DFT results

We ran r²SCAN on vanadium(V) oxide in I4/m, tetragonal and found that its density is 2.55 g/cm³, its energy above competing phases is 39 meV/atom and its cohesive energy is 5.80 eV/atom. In the lab, V2O5 (orthorhombic, Pmmn) shows a density of 3.36 g/cm³ and a cohesive energy of 3802 kJ/mol (atomization energy at 0 K).
We ran r²SCAN+rVV10 on NaCaSb in F-43m, cubic and found that its density is 3.12 g/cm³, its energy above competing phases is 21 meV/atom and its cohesive energy is 2.99 eV/atom.
When Ca3MgSe4 in Cmmm, orthorhombic is calculated with r²SCAN+rVV10, the density is 3.91 g/cm³, the energy above competing phases is 27 meV/atom and the cohesive energy is 4.50 eV/atom.
When CsSc4FeOsTe2 in Pmm2, orthorhombic is calculated with r²SCAN, the density is 5.58 g/cm³, the energy above competing phases is 31 meV/atom, the cohesive energy is 4.60 eV/atom and the states at Fermi level is 0.23 per eV per atom.
We ran r²SCAN on Mg2Hf5O12 in P1, triclinic and found that its density is 8.72 g/cm³ and its cohesive energy is 7.24 eV/atom.
When CaRh3As2 in C2/m, monoclinic is calculated with r²SCAN, the density is 8.21 g/cm³, the energy above competing phases is 21 meV/atom, the cohesive energy is 4.84 eV/atom and the states at Fermi level is 0.38 per eV per atom.
When Ir5HgSn6 in P-3m1 is calculated with r²SCAN, the density is 12.66 g/cm³, the energy above competing phases is 70 meV/atom, the cohesive energy is 4.81 eV/atom and the states at Fermi level is 0.42 per eV per atom.
When ThMg2Ni9 in R-3m, rhombohedral is calculated with r²SCAN, the density is 8.43 g/cm³, the energy above competing phases is 3 meV/atom, the cohesive energy is 4.53 eV/atom and the states at Fermi level is 0.75 per eV per atom.
When RbScTe2 in R-3m, rhombohedral is calculated with r²SCAN+rVV10, the density is 4.74 g/cm³ and the cohesive energy is 3.98 eV/atom.
We ran r²SCAN on La6IrO12 in R-3, rhombohedral and found that its density is 6.64 g/cm³, its energy above competing phases is -12 meV/atom and its cohesive energy is 6.54 eV/atom.
We ran OFR2 on Fe3Zn in Fm-3m, cubic and found that its density is 8.27 g/cm³ and its states at Fermi level is 0.92 per eV per atom.
When Cu16SnSi7O24 in Pm, monoclinic is calculated with B3LYP, the density is 4.31 g/cm³.
When Ge3Se5 in P-3m1, trigonal is calculated with r²SCAN, the density is 5.44 g/cm³, the energy above competing phases is 130 meV/atom, the cohesive energy is 3.20 eV/atom and the states at Fermi level is 0.32 per eV per atom.
When Ac2Pd5Au in P4/mmm, tetragonal is calculated with r²SCAN, the density is 12.18 g/cm³, the energy above competing phases is 73 meV/atom, the cohesive energy is 4.60 eV/atom and the states at Fermi level is 0.14 per eV per atom.
We ran r²SCAN+rVV10 on MgBeTe2 in Pna21, orthorhombic and found that its density is 4.36 g/cm³, its energy above competing phases is 37 meV/atom and its cohesive energy is 3.39 eV/atom.
We ran r²SCAN on Li3Mg6TiTaO12 in F222 and found that its density is 4.42 g/cm³ and its cohesive energy is 5.58 eV/atom.